First-principles data

At the rev-vdW-DF2//r2SCAN+rVV10 level, the reaction [CH2O3S]H* + RuO4 → [CH2O3S]ORuO2(OH)* at a full inhibitor layer of methanesulfonic acid (bound by MeSO3H + OH* → CH3SO3* + H2O; 0.7 per nm²) on methylated amorphous SiO2 with 2.8 × 10¹⁴ Si-CH3/cm² and 1.4 × 10¹⁴ OH/cm² (SiOCH model) (in-plane cell area 1.45 nm²) (remark: not checked against measurements; an unconfirmed saddle; one patch of a glass that a learned potential made; the slab may have a lower form) shows a transition-state energy (relative to the separated reactants) of 1.15 eV and an activation barrier (from the adsorbed state) of 1.56 eV.
According to HISS, interstitial O in amorphous InGaZnO4 (at a site where it rests at charge 0 as a peroxide ion, with O bonded to Ga at 1.94 Å, Ga at 2.32 Å, and O bonded to Ga at 1.89 Å, Zn at 2.27 Å, Zn at 2.36 Å) (remark: a learned potential made the glass; not checked against measurements, and a related check on crystals missed; one site in one model) has a transition level below conduction band (0/-2) of 1.52 eV and a transition level above valence band (0/-2) of 1.97 eV.